Calculated properties

Within PBE, the In(111) surface (Im-3m) (film thickness 6.6 Å) (remark: doubtful) is found to have a density of states at the Fermi energy of 0.537 states/eV per atom.
Within PBEsol, the (010) surface of NiSi (Pmmn) (9.8 Å film) is found to have a density of states at the Fermi energy of 0.363 states/eV per atom.